DFT results

DFT-HSE06 run on AgHg2I5 (silver mercury iodide) in P1, #1, neutral I interstitial (I_i), 32-atom cell, μi = μi(pure element) (remark: doubtful: it includes the strain energy of another functional's geometry) finished: ΔEf = 0.86 eV
r²SCAN+D3(BJ) run on Ti3Nb2Al2C3 (titanium niobium aluminum carbide) in R-3m, #166, neutral C vacancy (VC) (next to 3 Nb and 3 Ti), 40-atom cell, μi = μi(pure element) finished: ΔEf = 2.38 eV
DFT-HSE06 run on intermetallic LaAu4ZnAl2 in R-3m, #166, neutral Al vacancy (VAl), 32-atom cell, μi = μi(pure element) (remark: doubtful: it includes the strain energy of another functional's geometry) finished: ΔEf = 1.30 eV
DFT-r2SCAN run on intermetallic Ta3Ru4Cu in Pmmm, #47, neutral Ru vacancy (VRu) (next to 2 Cu, 6 Ru and 6 Ta), 32-atom cell, μi = μi(pure element) finished: ΔEf = 2.28 eV